DFT results

1. CdIn4P4S (space group R3m), (01-120) surface, ending in CdIn4P4S over CdIn4P4S: r²SCAN+rVV10 mean surface energy 0.80 J/m², mean tensile surface stress averaged over directions 0.4 N/m
2. Cd(H2PO3)2·H2O (space group P-1), (010) surface, ending in H over O: r²SCAN+rVV10 filled surface states above valence top 0.16 eV, tensile surface stress averaged over directions 0.4 N/m